Simulation summary

Formula  Symmetry  Case  Method  Remark  Result  observed
ordered PdSi₀.₇₅Ge₀.₂₅  Pm  -  PET-MAD-S 1.6 (machine-learned potential)  -  transverse speed of sound in a polycrystal 2.745 km/s; elastic Debye temperature 369.8 K  -
α-AgGaO₂(11-20) surface  -  9.0 Å thick film  r²SCAN  -  mean distance to the nearest neighbour 1.961 Å; distance between the film's outermost nuclei 7.586 Å; shortest distance between two atoms 1.837 Å  -
TiVO₄  I-4m2  -  PBE  -  net magnetic moment 0.17 μB/atom  -
CoAl₅  P2/m  point defect V_{Al}⁰ (next to 10 Al and 2 Co), aluminum-rich, 36 atoms/cell  PBEsol  -  formation energy 0.73 eV  -
CdTe  P3m1  -  PBE0@PBE  -  calculated widest gap near the Fermi level 2.327 eV; calculated gap between filled and empty levels 2.327 eV  CdTe (F-43m): band gap = 1.45 eV (298 K)
Co₃FeNi₂P₄  Pm  -  PBE  -  formation energy -0.51 eV/atom  -
GeSi5  P3m1  (11-20) surface, 3.9 Å film, hydrogen-capped  PBEsol  -  electron affinity 3.00 eV  -
MgCdGe2As4  I-4  neutral Cd vacancy, 32-atom cell, from the pure elements  TPSS  doubtful: it includes the strain energy of another functional's geometry  formation energy 2.18 eV  -
ordered GaP₀.₅Sb₀.₅(11-20) surface  P3m1  8.3 Å thick film  PBEsol  doubtful: it includes the strain energy of another functional's geometry  surface energy 0.49 J/m2  -
TiO₂-II  Pbcn  point defect Liᵢ⁰, 24 atoms/cell  PBEsol  -  net spin moment of the cell 0.934 μB; largest spin moment on one atom 0.130 μB  -
FeNiB  Ima2  point defect V_{B}⁰, 24-atom host supercell, chemical potentials taken from the elemental phases  MACE-MPA-0 (machine-learned potential)  -  formation energy 1.11 eV  -
KHg₂(110) surface  Imma  4.3 Å thick film  PBEsol  -  work function 2.77 eV  -
Pt₃PdGeSi₃  Pm  -  PBEsol  -  density of states within about 0.4 eV of the Fermi level 0.252 states/eV per atom  -
Mn(001) surface  P4₁32  7.4 Å thick film  MEAM (force field)  -  surface energy 1.56 J/m2  -
ordered In₀.₂₅Ga₀.₇₅Se₀.₂₅S₀.₇₅  P3m1  point defect As_{Se}, substituted fraction x = 1/4  PBE+D3(BJ)  doubtful: the moment doesn't fit the electron count, so bands are partly filled on this k-mesh  net spin moment of the cell 0.556 μB; largest spin moment on one atom 0.060 μB  -
Ge₂N₂O(010) surface  Cmc2₁  5.8 Å thick film  HSE06@PBE  -  ionization energy 7.27 eV  -